Simulation summary

Compound & Symmetry & Case & Functional & Remark & Calculated band gap [eV] & measured \\
\hline
Ga4Al2P3SbAs2 & Cm, No. 8 & - & GW (G₀W₀@PBE) & - & 1.28 & - \\
alpha-Fe (111) & - & 7.2 Å slab & WC & - & 0.00 & bulk Fe (Im-3m): band gap 0 eV (a metal, no gap) \\
Al2SbAs & P-4m2, No. 115 & - & SCAN & - & 0.97 & - \\
Bi4Sb4S6Te3Se3 & Pm & - & LDA & - & 0.19 & - \\
AuCuSn2 (11-20) & P-3m1, No. 164 & 4.2 Å slab & PBE & - & 0.00 & - \\
PbTiCl6 & R3, No. 146 & sheet, 1 layer thick & HSE03 & - & 2.88 & - \\
Ga3BP4 & P-43m, No. 215 & - & HSE06@PBE & - & 1.84 & - \\
La3LuO6 (010) & Cm, No. 8 & 3.8 Å slab & r2SCAN+D3(BJ) & - & 3.20 & - \\
MgLiBi (110) & F-43m, No. 216 & 11.6 Å slab & PBE & doubtful: the cells may differ in a second way, such as a distortion that only some of them made, so their differences needn't come from the stated change & 0.00 & bulk MgLiBi (antifluorite type, F-43m): band gap 0.4 eV \\
B2 ScAg & Pm-3m, No. 221 & - & PBE+SOC & - & 0.00 & - \\
PbGe3TeSe3 & Cm, No. 8 & - & PBEsol0 & - & 1.37 & - \\
GaAl3S6 & Cm, No. 8 & - & HSE06@PBE & - & 2.73 & - \\